* CuCoP [P4/nmm]: r²SCAN+rVV10 total magnetic moment per atom 0.13 μB/atom
* ZnZr3N4 [I4/mmm]: LDA V/N 11.3 Å^3/atom
* C40 chromium disilicide, [11-20] axis strained uniaxially by +1.5%: HSE06 lowest zone-center optical phonon frequency (negative if imaginary) 217.9 cm^-1
* KAgMgSeS [P-1]: r²SCAN+D3(BJ) calculated VBM–CBM gap 2.46 eV